- 2H-MoS2 in P63/mmc, W on Mo's site next to a vacancy of S: r2SCAN binding energy (energy cost of separating the pair) for (W_Mo–V_S)× formed from W_Mo× + V_S× -0.03 eV, binding energy (energy cost of separating the pair) for (W_Mo–V_S)′ formed from W_Mo× + V_S′ -0.05 eV
- alpha-quartz SiO2 in P3221, No. 154, (C_Si–Hf_Si) defect complex: HSE06 (remark: C_Si–Hf_Si can rearrange into a lower defect) binding energy (energy cost of separating the pair) for (C_Si–Hf_Si)• formed from C_Si• + Hf_Si× 0.95 eV, binding energy (energy cost of separating the pair) for (C_Si–Hf_Si)× formed from C_Si× + Hf_Si× 0.71 eV
- magnesium oxide MgO, (Al_Mg–N_O) defect complex: r2SCAN (remark: Al_Mg–N_O(+4) may not be converged) binding energy (energy cost of separating the pair) for (Al_Mg–N_O)•••• formed from Al_Mg• + N_O••• -0.63 eV
- gallium nitride GaN, (F_N–H_i) defect complex: r2SCAN binding energy (energy cost of separating the pair) for (F_N–H_i)••• formed from F_N•• + H_i• -0.79 eV, binding energy (energy cost of separating the pair) for (F_N–H_i)• formed from F_N× + H_i• 2.25 eV